r2SCAN predicts that SrLaPt8B2 (P6/mmm) has a stiffness coefficient c11 of 281 GPa, a stiffness coefficient c12 of 134 GPa, a stiffness coefficient c13 of 128 GPa, a stiffness coefficient c33 of 326 GPa and a stiffness coefficient c44 of 53.4 GPa.

r2SCAN gives Y4Mg5Ni2 (P2/m) a stiffness coefficient c44 of 23.1 GPa, a stiffness coefficient c55 of 18.9 GPa, a stiffness coefficient c66 of 9.2 GPa, a stiffness coefficient c15 of -5.2 GPa, a stiffness coefficient c25 of 6.2 GPa and a stiffness coefficient c35 of 6.1 GPa.

r2SCAN gives Mn6SiB2 (Immm) a stiffness coefficient c11 of 224 GPa, a stiffness coefficient c12 of 82.0 GPa, a stiffness coefficient c13 of 69.5 GPa, a stiffness coefficient c22 of 262 GPa, a stiffness coefficient c23 of 98.2 GPa and a stiffness coefficient c33 of 351 GPa.

r²SCAN+rVV10 gives C26H22Ag2F14O4S2 (P-1) a stiffness coefficient c45 of 3.1 GPa, a stiffness coefficient c46 of 0.5 GPa and a stiffness coefficient c56 of 0.8 GPa.